TiGeSi [P21/c] was studied in DFT-PBEsol, where its DOS within ~0.4 eV of EF equals 0.351 states/eV per atom.